Calculated properties

| Formula | Symmetry | Case | Method | Remark | Result |
|---|---|---|---|---|---|
| tetragonal Al5Rh4Ta | P4/mmm | - | DFT-HSE06 | - | density of states within about 0.2 eV of the Fermi energy 0.234 states/eV per atom |
| rhombohedral Nb3W(0001) slab | R-3m | 3.7 Å thick | DFT-r2SCAN | - | density of states within about 0.2 eV of the Fermi energy 1.009 states/eV per atom |
| tetragonal NNbZr(100) slab | P4/nmm | 8.2 Å thick | TM | - | density of states within about 0.2 eV of the Fermi energy 0.709 states/eV per atom |
| Ni2RhSc3Sn3 | - | (10-10)-oriented film, ≈13-Å-thick layer, indices in the ordered crystal's lattice basis | DFT-r2SCAN | - | density of states within about 0.2 eV of the Fermi energy 0.583 states/eV per atom |
| tetragonal Ga2IrLaRu(100) slab | I-4m2 | 8.7 Å thick | DFT-r2SCAN | - | density of states within about 0.2 eV of the Fermi energy 0.680 states/eV per atom |
| orthorhombic MoNbW3(010) slab | Fmm2 | 9.0 Å thick | DFT-r2SCAN | - | density of states within about 0.2 eV of the Fermi energy 0.750 states/eV per atom |
| AlCuNiTi | - | (110)-oriented film, thickness of about 8 Å, with substitution of the outermost Al by Pt | HSEsol | - | density of states within about 0.2 eV of the Fermi energy 0.458 states/eV per atom |
| tetragonal Ir8Pt(101) slab | I4/mmm | 13.9 Å thick | WC | - | density of states within about 0.2 eV of the Fermi energy 1.181 states/eV per atom |
| tetragonal Ni5Ti3(110) slab | P4/mmm | 6.5 Å thick | DFT-PBEsol | - | density of states within about 0.2 eV of the Fermi energy 0.815 states/eV per atom |
| LaAg2Sn | P63/mmc | - | HSE12 | - | density of states within about 0.2 eV of the Fermi energy 0.592 states/eV per atom |
| Co2PtNi2 | R-3m | - | DFT (LDA) | - | density of states within about 0.2 eV of the Fermi energy 1.285 states/eV per atom; electron spin polarization in an energy window around EF -73.19 %; largest on-site spin moment 1.710 μ_B |
| tetragonal Ag6As5Ba2(101) slab | I4/mmm | 4.5 Å thick | DFT-r2SCAN | - | density of states within about 0.2 eV of the Fermi energy 0.231 states/eV per atom |
| monoclinic Al3Zn(010) slab | C2/m | 8.4 Å thick | vdW-DF3-opt1 | - | density of states within about 0.2 eV of the Fermi energy 0.418 states/eV per atom |
| trigonal As2LaMg2(11-20) slab | P-3m1 | 10.9 Å thick | DFT-HSE06 | - | density of states within about 0.2 eV of the Fermi energy 0.311 states/eV per atom |
| Nb4Mo | I4/m | - | TASK | - | density of states within about 0.2 eV of the Fermi energy 1.059 states/eV per atom |
| ordered SrMg0.5Zn0.5 | - | (110)-oriented film, thickness of about 8 Å, with substitution of the outermost Mg by Tl | DFT-PBEsol | doubtful | density of states within about 0.2 eV of the Fermi energy 1.053 states/eV per atom |
| C2TaV | - | (100)-oriented film, thickness of about 13 Å, with substitution of the outermost V by Nb | DFT-PBEsol | - | density of states within about 0.2 eV of the Fermi energy 0.394 states/eV per atom |
| orthorhombic ordered Ni2Ge0.5Si0.5(100) slab | Pmn2_1 | 5.6 Å thick | DFT-PBEsol | - | density of states within about 0.2 eV of the Fermi energy 0.664 states/eV per atom |
| orthorhombic IrPtSi2Zr2(100) slab | Pmn2_1 | 5.8 Å thick | r2SCAN+rVV10+SOC | - | density of states within about 0.2 eV of the Fermi energy 0.752 states/eV per atom |
| tetragonal Ca2In2NSr2(110) slab | I4_1/amd | 7.3 Å thick | r2SCAN+D3(BJ)-ATM | - | density of states within about 0.2 eV of the Fermi energy 0.472 states/eV per atom |
| SrAgVTe3 | P21/m | (001) surface, 9.4 Å film | mBEEF | - | density of states within about 0.2 eV of the Fermi energy 0.470 states/eV per atom; electron spin polarization in an energy window around EF 98.91 %; largest on-site spin moment 2.346 μ_B |
| VRuNiGa | I-4m2 | (100) surface, 3.8 Å film | DFT-r2SCAN | - | density of states within about 0.2 eV of the Fermi energy 0.669 states/eV per atom |
| monoclinic C6TaV5(010) slab | C2/m | 4.4 Å thick | DFT-r2SCAN | - | density of states within about 0.2 eV of the Fermi energy 0.633 states/eV per atom |
| orthorhombic NiPt2Ta(100) slab | Pmmn | 6.6 Å thick | DFT-HSE06 | - | density of states within about 0.2 eV of the Fermi energy 0.259 states/eV per atom |
| EuGa4 | I4/mmm | (100) surface, 8.6 Å film | DFT-r2SCAN | - | density of states within about 0.2 eV of the Fermi energy 0.608 states/eV per atom; electron spin polarization in an energy window around EF 28.23 %; largest on-site spin moment 6.920 μ_B |
| hexagonal MoNi5(10-10) slab | P-62m | 15.1 Å thick | DFT-PBEsol | - | density of states within about 0.2 eV of the Fermi energy 1.189 states/eV per atom |
| TaNiP | Pnma | (010) surface, 5.3 Å film | r2SCAN+rVV10 | - | density of states within about 0.2 eV of the Fermi energy 0.760 states/eV per atom |
| tetragonal C2HfTa | P4/nmm | - | optB88-vdW | - | density of states within about 0.2 eV of the Fermi energy 0.269 states/eV per atom |
| CF2Ti2 MXene | - | 2D form, thickness of 2 layers | DFT (LDA) | - | density of states within about 0.2 eV of the Fermi energy 0.364 states/eV per atom |
| Hf5TaRu6 | Immm | (001) surface, 13.6 Å film | DFT-HSE06 | doubtful | density of states within about 0.2 eV of the Fermi energy 0.386 states/eV per atom |
| monoclinic GeLaRh(001) slab | C2/m | 10.4 Å thick | r2SCAN+SOC | - | density of states within about 0.2 eV of the Fermi energy 0.529 states/eV per atom |
| rhombohedral BaGa2Ni(11-20) slab | R-3m | 10.4 Å thick | DFT-PBEsol | doubtful | density of states within about 0.2 eV of the Fermi energy 0.935 states/eV per atom |